DFT results

RPBE//rev-vdW-DF2 gives breakdown of Ni(PF₃)₂ already adsorbed on Al/Ni-terminated NiAl(110) into Ni(PF₃)* and PF₃* (remark: this method puts whole depositions too far uphill) a ΔE of reaction with adsorbates at infinite separation of 0.26 eV.
HSE06-D3(BJ)//r²SCAN+rVV10 gives the reaction N-H* + Hf(OtBu)4 → N-Hf(OtBu)3* + tBuOH (Hf(OtBu)4 = tetrakis(tert-butoxo)hafnium) at a full inhibitor layer of butanal (bound by butanal → C4H8O*; 0.9 per nm²) on a-Si₃N₄ with an areal density of 4.3 per nm² for NH₂ and 4.3 per nm² for NH (lateral cell area: 1.16 nm²) (remark: not checked against measurements; its edge-sharing tetrahedra may be unusually reactive; one patch of a glass that a learned potential made; the slab has a lower form) a final-state energy with products adsorbed, relative to reactants at infinite separation of -1.41 eV.
rev-vdW-DF2 on r²SCAN+rVV10 geometries predicts that the reaction Si-O + H2O → Si-OH + H-O of one molecule with one Si-O bond in amorphous SiO2 of ordinary density, built by bond switching (at one 1.61 Å bond picked as typical, with the attacked Si bonded to 4 O, and the leaving O to 2 Si at an angle of 166° to the bond) (remark: the same calculation in r2SCAN+rVV10 missed its lab check on reaction energies; the glass is a bond-switching model; other bonds change too; the attacked bond doesn't fully break) has an energy of reaction from the separated gas molecule and glass, negative when energetically favored of 0.40 eV.
r²SCAN+rVV10 gives the reaction SiH2Cl* + H* → SiH2* + HCl(g) (elimination from an adsorbed fragment; the group's Cl leaves with the other site's H, and its Si atom bonds to that site) at neighbouring atoms of two dimers in one row (Ge-SiH2Cl and Ge-H) on otherwise H-covered Si(001)-2×1 (2.36 nm² cell) (remark: not checked against measurements) an E_rxn to fully separated products of 1.87 eV, a reaction energy to the adsorbed products, before desorption of 1.66 eV and an E_des of the gaseous product of 0.21 eV.
r²SCAN+rVV10 gives the etch step *PtCl + *Cl → PtCl2(g) (the Pt is an adatom, and takes Cl from the terrace) on Pt(111) at a terrace loading of 3.7 Cl/nm² (lateral cell area of 1.07 nm²) (remark: not checked against measurements; its electronic state is in doubt; the open-shell product is less sure) an energy of reaction with the products at infinite separation of 3.08 eV, a desorption energy (E_des) of the gas-phase product of 3.33 eV and a ΔE_des of the volatile product from its most stable adsorbed configuration located of 3.57 eV.
r²SCAN+rVV10//rev-vdW-DF2 predicts that the reaction Ti(CH3)CpCl2* → TiCpCl2* + CH3* on Al-terminated γ-TiAl(110) (remark: this method puts whole depositions too far uphill; the energy of spin polarization is rev-vdW-DF2's; the slab's lower magnetic state isn't used) has a ΔE of reaction with adsorbates at infinite separation of -0.53 eV.
rev-vdW-DF2//r²SCAN+rVV10 gives the etch step *RhBr2 + *Br → RhBr3(g) (the Rh is an adatom, and takes Br from the terrace) on Rh(111) with 4.0 Br per nm² on its terrace (0.99 nm² cell) (remark: not checked against measurements; its electronic state is in doubt; r2SCAN+rVV10's magnetism here may be an artefact; the product is barely a minimum) a reaction energy to the adsorbed products, before desorption of 0.67 eV.
HSE06-D3(BJ)//r²SCAN+rVV10 predicts that the reaction [C2H3O2]* + Hf(NMe2)4 → NMe2* + [C2H3O2]Hf(NMe2)3 (Hf(NMe2)4 = tetrakis(dimethylamido)hafnium) at a full inhibitor layer of acetic acid (bound by AcOH + OH* → C2H3O2* + H2O; 3.4 per nm²) on amorphous WO₃ surface bearing 4.1 OH groups per square nanometer, a model of the native oxide on W metal (lateral cell area: 1.46 nm²) (remark: not checked against measurements; its electronic state is in doubt; may be too low, as electrons probably enter the slab's coarsely sampled conduction band; one patch of a glass that a learned potential made) has a final-state energy with products adsorbed, relative to reactants at infinite separation of -1.85 eV and a reaction energy between isolated reactants and isolated products of -0.94 eV.
r²SCAN+rVV10 gives the reaction MoCl5 → MoCl4* + Cl* at a full inhibitor layer of trimethoxy(propyl)silane (bound by Si(nPr)(OMe)3 → SiC5H13O2* + CH2O* + ½ H2; 2.0 per nm²), less one molecule per cell, on bare W(110) surface (lateral cell area: 1.48 nm²) (remark: not checked against measurements; other bonds change too; the reference layer relaxed to a lower form) a final-state energy with products adsorbed, relative to reactants at infinite separation of -6.68 eV.
optB88-vdW//rev-vdW-DF2 predicts that the reaction cyclo[C(CHCH3)CCHCHCH]* + O* → cyclo[C(CHCH2)CCHCHCH]* + OH* on Ru(10-15) (remark: not checked against measurements) has a ΔE of reaction with adsorbates at infinite separation of -0.17 eV.
r²SCAN+rVV10//rev-vdW-DF2 gives the reaction CH3CHCH* → CH3CCH* + H* on Al/Sc-terminated Al3Sc(111) (remark: not checked against measurements) a ΔE of reaction with adsorbates at infinite separation of -0.35 eV.
optB88-vdW//r²SCAN+rVV10 gives the reaction [C4H9O3P]H* + Ru(EtCp)2 → [C4H9O3P]Ru(EtCp)* + EtCpH (Ru(EtCp)2 = bis(ethylcyclopentadienyl)ruthenium) at a full inhibitor layer of butylphosphonic acid (bound by BuPO3H2 + OH* → PC4H10O3* + H2O; 4.7 per nm²), less one molecule per cell, on a-Ta₂O₅ (4.7 OH/nm²) (lateral cell area: 1.27 nm²) (remark: not checked against measurements; one patch of a glass that a learned potential made; the reference layer relaxed to a lower form; the slab has a lower form) a final-state energy with products adsorbed, relative to reactants at infinite separation of -0.12 eV.
rev-vdW-DF2 predicts that BHCl₂* dissociation to BCl₂* + H* at the (110) surface of molybdenum (remark: not checked against measurements) has a ΔE of reaction with adsorbates at infinite separation of 0.08 eV.
rev-vdW-DF2 predicts that the reaction Ir(Me-amd)* + H* → Ir* + HMe-amd* on Si-terminated IrSi(011) (axes b < a < c) (HMe-amd: N,N'-dimethylacetamidine, Me-amd: N,N'-dimethylacetamidinate) (remark: this method puts whole depositions too far uphill) has a ΔE of reaction with adsorbates at infinite separation of 0.59 eV.
RPBE//rev-vdW-DF2 predicts that the decomposition of adsorbed cyclo[C(CH₃)(SiI₂)CHCHCHCH] to adsorbed cyclo[C(CH₃)(SiI)CHCHCHCH] and adsorbed I on Si-terminated PtSi(011) (cell axes b < a < c) (remark: not checked against measurements) has a ΔE of reaction with adsorbates at infinite separation of -0.36 eV.
optB88-vdW//rev-vdW-DF2 gives Co(cyclo[CCHCHCHCH])* → Co* + cyclo[CCHCHCHCH]* on Si-terminated CoSi₂(111) (remark: this method puts whole depositions too far uphill) a ΔE of reaction with adsorbates at infinite separation of 0.42 eV.
rev-vdW-DF2 predicts that the reaction Ti(N(CH3)2)2(NH2)* → Ti(N(CH3)2)2* + NH2* on N/Ti-terminated TiN(100) (remark: this method puts whole depositions too far uphill) has a ΔE of reaction with adsorbates at infinite separation of 1.08 eV.
rev-vdW-DF2 predicts that the Mo(NH₂)Br₂(a) + H(a) → Mo(NH₂)Br(a) + HBr(a) step on a β-Mo₂N(001) slab with both Mo and N in the terminating layer (remark: this method puts whole depositions too far uphill; the program warned about an electronic state) has a ΔE of reaction with adsorbates at infinite separation of 1.63 eV.
r²SCAN+rVV10 predicts that the reaction Cl* + H* → HCl(g) (recombinative desorption) at neighbouring atoms of two dimers in one row (Si-Cl and Si-H) on otherwise H-passivated Si(001) 2×1 strained −3.0% in plane (2.22 nm² slab cell) (remark: not checked against measurements; a state with two lone dangling bonds may have a lower, spin-polarized form) has an E_rxn to fully separated products of 3.20 eV, a reaction energy to the adsorbed products, before desorption of 3.07 eV and an E_des of the gaseous product of 0.13 eV.
optB88-vdW//r²SCAN+rVV10 gives the reaction Hf(NMe2)4 → C8H23HfN4* + H* (by C-H scission; Hf(NMe2)4 = tetrakis(dimethylamido)hafnium) at a full inhibitor layer of 1,3-dimethylimidazol-2-ylidene (bound by IMe → C5H7N2* + ½ H2; 3.4 per nm²), less one molecule per cell, on bare Cu(111) surface (lateral cell area: 1.48 nm²) (remark: not checked against measurements; a product has no bond to the surface, and might desorb; the inhibitors move aside, over an unknown barrier) a final-state energy with products adsorbed, relative to reactants at infinite separation of 0.29 eV.
r²SCAN+rVV10//rev-vdW-DF2 gives CuH* → Cu* + H* on Al-terminated θ-CuAl₂(001) (remark: this method puts whole depositions too far uphill; the surface itself rearranges) a ΔE of reaction with adsorbates at infinite separation of 0.16 eV.
rev-vdW-DF2 predicts that CH₂CHCH₂* dissociation to CH₂CHCH* + H* at the (211) surface of iridium (remark: not checked against measurements) has a ΔE of reaction with adsorbates at infinite separation of -0.09 eV.
RPBE//rev-vdW-DF2 gives the reaction COH* → OH* + C* on Ni/Si-terminated NiSi(010) (axes b < a < c) (remark: not checked against measurements) a ΔE of reaction with adsorbates at infinite separation of -1.07 eV.
rev-vdW-DF2 on r²SCAN+rVV10 geometries predicts that the reaction Zr-O + H2O → Zr-OH + H-O of one molecule with one Zr-O bond in amorphous ZrO2 (lowest found in a search over such bonds) (remark: the same calculation in r2SCAN+rVV10 missed its lab check on reaction energies; a learned potential made the glass; the search is unsure in glasses with a metal; the attacked bond doesn't fully break) has an energy of reaction from the separated gas molecule and glass, negative when energetically favored of -1.05 eV.
r²SCAN+rVV10//rev-vdW-DF2 gives bromine transfer from adsorbed Al(N(CH₃)₂)Br to the Al-terminated Al₃Ta(110) surface leaving adsorbed Al(N(CH₃)₂) (remark: this method puts whole depositions too far uphill) a ΔE of reaction with adsorbates at infinite separation of 0.85 eV.
ωB97M-V//r²SCAN+rVV10 predicts that the reaction O-H* + Ru(EtCp)2 → O-Ru(EtCp)* + EtCpH (Ru(EtCp)2 = bis(ethylcyclopentadienyl)ruthenium) at a full inhibitor layer of acetylacetone (enol) (bound by Hacac + OH* → C5H7O2* + H2O; 3.6 per nm²), less one molecule per cell, on a-Al₂O₃ (7.2 OH/nm²) (lateral cell area: 1.11 nm²) (remark: not checked against measurements; one patch of a glass that a learned potential made; the slab has a lower form) has a final-state energy with products adsorbed, relative to reactants at infinite separation of 1.90 eV.
rev-vdW-DF2 predicts that the surface reaction Al(CH₃)₃F* + RuF₄* ⟶ Al(CH₃)₂F* + Ru(CH₃)F₄* on the Al-terminated RuAl(100) slab (remark: this method puts whole depositions too far uphill) has a ΔE of reaction with adsorbates at infinite separation of 0.10 eV.
RPBE//rev-vdW-DF2 gives SiHBr* → SiH* + Br* on the Mo/Si-terminated (110) surface of tetragonal MoSi₂ (remark: not checked against measurements) a ΔE of reaction with adsorbates at infinite separation of -0.28 eV.
r²SCAN+rVV10 predicts that the reaction Si-O + HF → Si-F + H-O of one molecule with one Si-O bond in non-crystalline Si₄O₅N₂ (at a typical Si–O–Si linkage of 167°, breaking bond 1.61 Å, target Si bonded to 2 O and 2 N, leaving O to 2 Si) (remark: this method missed its lab check on reaction energies; a learned potential made the glass) has an energy of reaction from the separated gas molecule and glass, negative when energetically favored of 0.14 eV.
optB88-vdW//r²SCAN+rVV10 predicts that the reaction OH* + MeSH → SMe* + H2O (MeSH = methanethiol) on a-HfO₂ (6.7 OH/nm²) (lateral cell area: 1.19 nm²) (remark: not checked against measurements; one patch of a glass that a learned potential made; the product isn't quite the equation's) has a final-state energy with products adsorbed, relative to reactants at infinite separation of -0.40 eV and a reaction energy between isolated reactants and isolated products of 0.12 eV.
optB88-vdW//rev-vdW-DF2 predicts that the reaction AlF2* → AlF* + F* on Al/Co-terminated CoAl(110) (remark: this method puts whole depositions too far uphill) has a ΔE of reaction with adsorbates at infinite separation of 0.56 eV.
rev-vdW-DF2 predicts that breakdown of CHCC already adsorbed on Co/Si-terminated CoSi(100) into CH* and C2* (remark: not checked against measurements) has a ΔE of reaction with adsorbates at infinite separation of 0.52 eV.